DFT results

[PET-OMAD-S (machine-learned potential)] Ga2TeSSe (Cc): bulk modulus = 24 GPa
[PET-OMAD-S (machine-learned potential)] Hf2IrPdSi2 (Pmc21), 1/1 superlattice: bulk modulus = 185 GPa